Calculated properties

When Ca₂Cu₂Sn [Cmmm, #65] is calculated with r2SCAN, the total magnetic moment per atom is 0.0 Bohr magnetons per atom.

When a (2 0 1)-oriented Hf₂MoSi₂ surface [P4/mbm, #127] is calculated with r2SCAN, the E_surf is 2.3 J/m².

We ran r²SCAN+rVV10 on YSb₃S₆ [P2₁/m, #11] and found that its enthalpy of formation is -0.8 eV atom⁻¹.

When Ba₂Ag₂VF₁₂ [P1̄, #2] is calculated with r²SCAN+U, the V/N is 15 Å³ per atom.

When HfV2O6 [Pbcn] (transition: Curie) is calculated with HSE06 fit to orders, Monte Carlo, the T_C (HSE06, energy mapping) is 39 K.

We ran r2SCAN on Li₂Mn₄N₃ [P2₁/c, #14] and found that its bulk modulus B_0 is 98 GPa.

When Bi₃Cu₂Sb₃O₁₄ [R3̄m, #166] is calculated with r2SCAN, the mass density is 7.99 g/cc, the energy relative to competing phases is 55 meV/atom, the E_coh is 4.15 eV atom⁻¹ and the DOS at E_F is 0.09 per eV per atom.

We ran r2SCAN on InAsO₄ (indium arsenate) [I4₁/a, #88] and found that its total magnetic moment per atom is 0.0 Bohr magnetons per atom.

We ran HSE06 on tetragonal tungsten trioxide [P4/nmm, #129] and found that its calculated E_g^dir is 1.74 eV. In experiments on WO3 (P21/c), the smallest direct gap is 3.5 eV (direct optical gap, photoelectrochemical).

When CsSc₂Cl₇ [P2₁/m, #11] is calculated with r²SCAN+rVV10, the mass density is 2.83 g/cc, the energy relative to competing phases is 19 meV/atom and the E_coh is 4.35 eV atom⁻¹.

We ran r2SCAN on a (0 1 0)-oriented Ho₂Th surface [Immm, #71] and found that its E_vac − E_F is 3.0 eV.

When the (001) surface of Fe5Ni2 [I4/mmm] is calculated with r2SCAN, the E_vac − E_F is 4.2 eV.

We ran r2SCAN on a (011̄1)-oriented MnFe₄Ga surface [P3̄m1, #164] and found that its E_vac − E_F is 3.9 eV.

When FeAu₃ [P4/mmm, #123] is calculated with r2SCAN, the enthalpy of formation is 0.1 eV atom⁻¹.

We ran r2SCAN on MgMn₆P₄ [P6̄m2, #187] and found that its bulk modulus B_0 is 117 GPa.

We ran r2SCAN on Sr(OH)Cl (strontium hydroxychloride) [P6₃mc, #186] and found that its modulus of rigidity is 18 GPa and its modulus of elasticity is 46 GPa.